Computed values

At the r2SCAN meta-GGA level, BaPdSiGe2 (I4mm) shows a density of states within about 0.4 eV of the Fermi level of 0.336 states/eV per atom.
According to DFT-LDA, a neutral Zr vacancy (14-fold site) in Zr6FeBi2 (P31m) (27-atom cell) has a density of states within about 0.4 eV of the Fermi level of 0.973 states/eV per atom.